Calculated properties

According to vdW-DF2, a neutral indium-on-aluminum antisite defect (InAl) (next to 4 As) in Al4In4P3As5 (Cm) (32-atom simulation cell) has a computed widest gap near the Fermi level of 0.822 eV and a computed gap between filled and empty levels of 0.822 eV.
At the DFT-r2SCAN level, a neutral cesium vacancy (VCs) in Sn2BaCs2S4 (C2/m) (27-atom simulation cell) shows a computed widest gap near the Fermi level of 1.018 eV and a computed gap between filled and empty levels of 0.000 eV.